| Compound | Symmetry | Theory | Density ρ [g/cm³] | Energy relative to competing phases [meV atom⁻¹] | Cohesive energy [eV atom⁻¹] | Fermi-level density of states [per eV per atom] |
|---|---|---|---|---|---|---|
| Pt2Te | P63/mmc | r²SCAN+rVV10 | 14.83 | 66 | 5.10 | 0.49 |